Simulation summary

Crystal  Symmetry  Theory  Minimum optical vibrational frequency [cm^-1]  Frequency of the highest optical mode at the Γ point (LO–TO splitting included) [cm^-1]
GeCl2  P-3  r²SCAN+rVV10  17  300